Computed values

Q: What does DFT-PBEsol give for a sheet of Bi2Sb2Se3Te3?
A: The mean in-plane Young's modulus of the sheet is 56.23 N/m.

Q: What does DFT-PBEsol give for TiRh (11-20) (P-6m2, No. 187) (5.7 Å film)?
A: The surface energy is 1.9 J/m².

Q: What does DFT-PBEsol give for PtCuSn2 (0 1 0) (Pnnm, No. 58) (7.0 Å film)?
A: The work function is 4.2 eV.

Q: What does DFT-PBE give for Al-site Si in ordered Sc0.5Al0.5N (P3m1, No. 156) (16.7% Si)?
A: The lattice constant a is 3.299 Å, the lattice constant c is 5.321 Å, the mean distance from the doped site to its 4 nearest neighbours is 1.824 Å and the change in volume per atom is -0.353 %.

Q: What does rVV10 give for neutral Nb on the W site in NbWSe2Te2 (P-6m2, No. 187) (24-atom cell, from the pure elements)?
A: The formation energy is -1.4 eV.

Q: What does vdW-DF2 give for P substituting for Se in MoVS3Se (P3m1) (1 in 4) (remark: doubtful)?
A: The net spin moment of the cell is 3.269 μB.

Q: What does DFT-PBEsol give for neutral Br on the P site in Hg2PBr (R3m, No. 160) (28-atom cell, from the pure elements)?
A: The formation energy is -1.3 eV.

Task: estimate the rev-vdW-DF2 result for a two-dimensional crystal of GeSb2SeTe3 (R3m, No. 160) (1 layer).
Answer: mean distance to the nearest neighbour 2.947 Å, height between the outermost atoms 10.87 Å and lattice constant a 4.184 Å

Task: estimate the DFT (LDA) result for a two-dimensional crystal of NbW2S6 (Cm, No. 8) (2 layers).
Answer: work function 6.1 eV

Task: estimate the DFT-PBE result for tin(II) fluoride (0 0 1) (P4_12_12, No. 92) (10.6 Å film).
Answer: electron affinity 2.3 eV

Q: What does DFT-PBE give for neutral Pt on the Fe site in FeCoPtNi (P4/mmm, No. 123) (32-atom cell)?
A: The density of states within about 0.4 eV of the Fermi level is 0.889 states/eV per atom, the spin polarisation near the Fermi level is -43.26 %, the net spin moment of the cell is 41.12 μB and the largest spin moment on one atom is 2.957 μB.

Q: What does RPBE+D3 give for a two-dimensional crystal of ordered AlSe0.5S0.5 (P-3m1, No. 164) (2 layers)?
A: The electron affinity is 3.9 eV.

Task: estimate the DFT-PBEsol result for BeVMn (0 1 0) (Ama2, No. 40) (3.9 Å film).
Answer: work function 4.2 eV

Task: estimate the DFT-PBEsol result for NbSn2 (0 1 0) (Fddd, No. 70) (4.9 Å film).
Answer: mean distance to the nearest neighbour 2.744 Å, distance between the film's outermost nuclei 3.207 Å and shortest distance between two atoms 2.538 Å

Q: What does DFT (LDA) give for Al2CS (11-20) (R3m, No. 160) (13.8 Å film)?
A: The ionization potential is 5.0 eV.

Task: estimate the DFT-PBEsol result for the (100) surface of Co2Pt3Ni (C2/m) (19.6 Å film).
Answer: net magnetic moment 0.9 μB per atom

Task: estimate the r2SCAN+rVV10 result for the (11-20) surface of NiAgIn3 (P3m1) (7.0 Å film) (remark: doubtful).
Answer: density of states within about 0.2 eV of the Fermi level 0.445 states/eV per atom

Q: What does DFT-PBEsol give for Sb-site S in InAlPSb (R3m, No. 160) (1 in 7) (remark: doubtful)?
A: The density of states within about 0.4 eV of the Fermi level is 0.159 states/eV per atom.

Q: What does DFT-PBEsol give for the (010) surface of HfZr2TiN2 (Amm2) (7.6 Å film)?
A: The mean distance to the nearest neighbour is 2.147 Å, the distance between the film's outermost nuclei is 6.569 Å and the shortest distance between two atoms is 2.100 Å.

Task: estimate the DFT-PBE result for HfMoN2 (11-20) (P-6m2, No. 187) (4.4 Å film).
Answer: surface energy 2.2 J/m²

Task: estimate the DFT-r2SCAN result for the (001) surface of Mg3Zn2O5 (Immm) (15.0 Å film).
Answer: calculated smallest direct gap 1.838 eV

Task: estimate the AM05 result for the (110) surface of FeCo2Ni3 (P4mm) (5.2 Å film).
Answer: density of states within about 0.2 eV of the Fermi level 1.452 states/eV per atom, spin polarisation near the Fermi level -72.20 % and largest spin moment on one atom 3.005 μB

Q: What does revPBE give for PtNiSi2 (1 0 0) (Pmn2_1, No. 31) (3.5 Å film)?
A: The work function is 4.8 eV.

Task: estimate the DFT-PBE result for a two-dimensional crystal of HfZrSnSe6 (P312, No. 149) (2 layers).
Answer: ionization potential 5.7 eV